Computed values

amorphous SiO2 with 4.1 OH per nm², reaction O-H* + MoCl5 → O-MoCl4* + HCl at a full inhibitor layer of butyl(dimethylamino)dimethylsilane (bound by SiMe2(nBu)(NMe2) + H* → SiC6H15* + C2H7N; 2.1 per nm²), 1.45 nm² cell, gas at 10 Pa | transition-state theory on rev-vdW-DF2//r2SCAN+rVV10 (remark: not checked against measurements; from a constrained structure, not a true saddle; one patch of a glass that a learned potential made; the slab has a lower form; with estimated vibrations) | log10 of the site-normalized net reaction rate in s⁻¹ at 250 °C, with competing channels neglected -7.0 | log10 of the site-normalized net reaction rate in s⁻¹ at 400 °C, with competing channels neglected -5.6 | log10 of the site-normalized net reaction rate in s⁻¹ at 550 °C, with competing channels neglected -4.6